MgZnSeTe (Pmm2, No. 25)
functional: hybrid DFT (HSE06)
computed band gap: 2.23 eV

TlInNP (R3m, No. 160), under an applied pressure of 3 GPa
functional: r²SCAN+D3(BJ)
computed band gap: 0.00 eV

Mg2CdZn3O6 (Pmmm, No. 47), biaxially strained by +1.6% in the (001) plane
functional: PBE0@PBE
computed band gap: 3.18 eV

RuCoH3 (Cmcm, No. 63), cell parameters taken from ZrCoH3
functional: revPBE
computed band gap: 0.00 eV

In2Sb2SeTe5 (Cm, No. 8)
functional: PBE+D3
computed band gap: 0.00 eV

PdNiAl4 (P4/mmm, No. 123)
functional: SCAN
computed band gap: 0.00 eV

Sc2SnHfO6 (R-3, No. 148), under an applied pressure of 3 GPa
functional: rSCAN
computed band gap: 2.74 eV

Ti3NbSi8 (Cm)
functional: DFT (PBEsol)
computed band gap: 0.00 eV

IrPt2NiSi4 (Pm, No. 6), biaxially strained by -3% in the (100) plane
functional: DFT (r2SCAN)
computed band gap: 0.00 eV

SbNbTe4 (Imma, No. 74)
functional: hybrid DFT (HSE06)
computed band gap: 0.00 eV

YLuO3 (R-3c, No. 167)
functional: HSE06+D3(BJ)-ATM
computed band gap: 4.92 eV

BaK2S2 (P-3m1), on the lattice of BaAg2S2
functional: DFT (PBEsol)
computed band gap: 2.34 eV

Ba4AlFeNb2O12 (Amm2), +4.5% uniaxial strain along [010], other dimensions held
functional: hybrid DFT (HSE06)
computed band gap: 2.06 eV

Si3P4 (P63/m, No. 176), under an applied pressure of 2 GPa
functional: HSE06+D3(BJ)
computed band gap: 0.61 eV

Ga2BP3 (P3m1, No. 156)
functional: HSE06@PBE
computed band gap: 1.58 eV

Na2TaNbO6 (R-3), -1% uniaxial strain along [0001]
functional: DFT (PBE)
computed band gap: 2.32 eV

NASICON-type CaTi4P6O24
functional: PBE0
computed band gap: 5.33 eV

LaAgO2 (P63/mmc, No. 194), under an applied pressure of 10 GPa
functional: GW (G0W0@PBE)
computed band gap: 4.35 eV

AlBNAs (P-6m2, No. 187)
functional: DFT (r2SCAN)
remark: doubtful: so small a gap may close between the k-points
computed band gap: 0.02 eV

SnSiO4 (C2221, No. 20), +2% biaxial strain in (001), no Poisson relaxation
functional: B3LYP
computed band gap: 5.08 eV

Nb2CN (Pmm2)
functional: DFT (r2SCAN)
computed band gap: 0.00 eV

rock-salt MgSe (Fm-3m)
functional: GW (G0W0@PBEsol)
computed band gap: 2.86 eV
lab value: MgSe (zincblende, F-43m): band gap 4.0 eV

Li8PbO6 (R-3, No. 148), [1-100]–[0001] shear strain: +6.75%
functional: HSE06@PBE
computed band gap: 3.99 eV

TiSn2S6, two-dimensional (2D) nanosheet
functional: HSE03
computed band gap: 1.22 eV